DFT results

According to HSE06 on r2SCAN+rVV10 geometries, 2H-WS2 (P63/mmc) with Os on 4.17% of the W sites (7.7×10²⁰ cm⁻³) (bulk layered crystal, periodic array of neutral dopants, at the undoped r2SCAN+rVV10 lattice, site symmetry mm2, no spin-orbit coupling) (remark: not checked against measurements) has a calculated band gap of the undoped host of 1.576 eV and a calculated gap between the doped cell's filled and empty bands (at the sampled k-points) of 0.992 eV.
At the HSE06 on r2SCAN geometries level, CdTe (F-43m) with In replacing 6.25% of the Cd atoms (9.0×10²⁰ cm⁻³) (periodically repeated neutral impurity, at the pure host's r2SCAN+rVV10 lattice constants, SOC not included) (remark: not checked against measurements) shows a calculated band gap of the undoped host of 1.541 eV.
At the HSE06 on r2SCAN geometries level, diamond (Fd-3m) with Ga on 3.12% of the C sites (5.5×10²¹ cm⁻³) (periodic array of neutral dopants, at the undoped r2SCAN lattice, no spin-orbit coupling) (remark: not checked against measurements) shows a calculated band gap of the undoped host of 5.296 eV.
According to TASK on r2SCAN+rVV10 geometries, 2H-MoSe₂:Si (P63/mmc, [Si] = 6.7×10²⁰ cm⁻³, 2.08% of Se sites) (bulk layered material, ordered neutral dopants, lattice constants fixed at pristine r2SCAN+rVV10 values, SOC neglected) (remark: not checked against measurements) has a calculated band gap of the undoped host of 1.223 eV.